Computed values

## a-InGaZnO4 model prepared by cooling at 3 K/ps, In atom (bonded to 6 O at 2.02 to 2.45 Å), no defects, quench #7
HSE06 on r2SCAN geometries results
remark: such values missed their lab check, which had only other elements; a learned potential made the glass
QCC C_Q for In-115: 186 MHz